Calculated properties

crystal & symmetry & method & remark & ΔH$_{mix}$ relative to YNbO$_4$ (P2/c) and YTaO$_4$ (P2/c) [meV/atom] \\
\hline
Y$_2$TaNbO$_8$ & P2, monoclinic & SCAN & doubtful: it includes the strain energy of another functional's geometry & -0.008 \\